First-principles data

When interstitial hydrogen near the Si(001)/SiO2 interface (model 2) (depth of 5.3 Å in amorphous SiO2 from interface 1, 1 O neighbor(s) in charge state +1, 1 Si neighbor(s) in charge state -1) is calculated with HISS (remark: one site in one model; shallow levels aren't counted; its depth differs with its charge), the energetically favored charge state with EF at the VBM of silicon is 1 e and the q at EF = E_CBM of Si is -1 e.